We ran DFT (r2SCAN) on Ru₄CoAu₄ (I4/mmm, tetragonal) (remark: doubtful: it includes the strain energy of another functional's geometry) and found that its energy of mixing from Ru4Au5 and Ru4Co5 in the I4/mmm structure is 127.5 meV/atom.
We ran SevenNet-0 (machine-learned potential) on TiPt₅Au₃ (Imm2, orthorhombic) and found that its transverse speed of sound in a polycrystal is 1.293 km/s and its elastic Debye temperature is 172.7 K.
We ran r2SCAN+SOC on a (11-20) slab of indium bismuthide (P-6m2, hexagonal) (film 15.4 angstroms in thickness) and found that its density of states within about 0.2 eV of the Fermi level is 0.447 states/eV per atom.
When V₄Cr₃Ru (Pmmm, orthorhombic) is calculated with DFT (PBEsol), the density of states within about 0.4 eV of the Fermi level is 0.682 states/eV per atom, the shear modulus (Hill average) is 104.1 GPa, the Young's modulus (Hill average) is 274.4 GPa, the Poisson's ratio (Hill average) is 0.319, the longitudinal speed of sound in a polycrystal is 7.069 km/s and the transverse speed of sound in a polycrystal is 3.648 km/s.